optPBE-vdW predicts that ZrPt6Cu (P4/mmm) (remark: doubtful: it includes the strain energy of another functional's geometry) has a formation energy of -0.59 eV/atom.
DFT (r2SCAN) gives MgPb3S2SeTe (I4mm, No. 107) (ε_[110] = +1.6%, uniaxial) a volume of 28.4 Å³/atom.
optB88-vdW predicts that CaYPd2As2 (P-3m1, No. 164) has a density of states within about 0.2 eV of the Fermi level of 0.483 states/eV per atom.
DFT-PBEsol gives NbWRuNi5 (Pmm2) a volume of 12.2 Å³/atom.